{"compound": "rhombohedral Au2GeBi", "space_group": "R3m, No. 160", "method": "r2SCAN", "electric field gradient (EFG) Vzz at germanium nuclei [×10²¹ V/m²]": 5.13, "Ge-site field-gradient asymmetry parameter": 0.00, "magnitude of e²qQ/h at the Ge site [MHz]": 24.3, "highest NQR transition frequency for Ge [MHz]": 4.05, "electric field gradient (EFG) Vzz at bismuth nuclei [×10²¹ V/m²]": -1.95, "Bi-site field-gradient asymmetry parameter": 0.00}
{"compound": "hexagonal Sc6MnBi2", "space_group": "P-62m, No. 189", "method": "r2SCAN", "electric field gradient (EFG) Vzz at manganese nuclei [×10²¹ V/m²]": -0.21, "Mn-site field-gradient asymmetry parameter": 0.00, "magnitude of e²qQ/h at the Mn site [MHz]": 1.69, "highest NQR transition frequency for Mn [MHz]": 0.506, "electric field gradient (EFG) Vzz at bismuth nuclei [×10²¹ V/m²]": 4.24, "Bi-site field-gradient asymmetry parameter": 0.00}
{"compound": "tetragonal La3BiO2", "space_group": "I4/mmm, No. 139", "method": "r2SCAN", "electric field gradient (EFG) Vzz at bismuth nuclei [×10²¹ V/m²]": 22.3, "Bi-site field-gradient asymmetry parameter": 0.00, "magnitude of e²qQ/h at the Bi site [MHz]": 227, "highest NQR transition frequency for Bi [MHz]": 37.8, "electric field gradient (EFG) Vzz at oxygen nuclei [×10²¹ V/m²]": -1.09, "O-site field-gradient asymmetry parameter": 0.00}
{"compound": "rhombohedral Ca3Ni7Cu2", "space_group": "R-3m, No. 166", "method": "r2SCAN", "electric field gradient (EFG) Vzz at copper nuclei [×10²¹ V/m²]": -4.86, "Cu-site field-gradient asymmetry parameter": 0.00, "magnitude of e²qQ/h at the Cu site [MHz]": 25.8, "highest NQR transition frequency for Cu [MHz]": 12.9}
{"compound": "tetragonal Sc5Zn4Ga", "space_group": "P4/mmm, No. 123", "method": "r2SCAN", "electric field gradient (EFG) Vzz at gallium nuclei [×10²¹ V/m²]": -2.89, "Ga-site field-gradient asymmetry parameter": 0.00, "magnitude of e²qQ/h at the Ga site [MHz]": 12.0, "highest NQR transition frequency for Ga [MHz]": 5.99}
{"compound": "orthorhombic MnCu6Au5", "space_group": "Immm, No. 71", "method": "r2SCAN", "electric field gradient (EFG) Vzz at manganese nuclei [×10²¹ V/m²]": 2.65, "Mn-site field-gradient asymmetry parameter": 0.24, "magnitude of e²qQ/h at the Mn site [MHz]": 21.1, "highest NQR transition frequency for Mn [MHz]": 6.27}
{"compound": "triclinic Hf3MoMn8", "space_group": "P1, No. 1", "method": "r2SCAN", "electric field gradient (EFG) Vzz at molybdenum nuclei [×10²¹ V/m²]": -2.29, "Mo-site field-gradient asymmetry parameter": 0.87, "magnitude of e²qQ/h at the Mo site [MHz]": 1.22, "highest NQR transition frequency for Mo [MHz]": 0.329}
{"compound": "rhombohedral Y2Co3Ni", "space_group": "R-3m, No. 166", "method": "r2SCAN", "electric field gradient (EFG) Vzz at yttrium nuclei [×10²¹ V/m²]": -3.20, "Y-site field-gradient asymmetry parameter": 0.00, "electric field gradient (EFG) Vzz at cobalt nuclei [×10²¹ V/m²]": -2.12, "Co-site field-gradient asymmetry parameter": 0.05, "magnitude of e²qQ/h at the Co site [MHz]": 21.6, "highest NQR transition frequency for Co [MHz]": 4.62}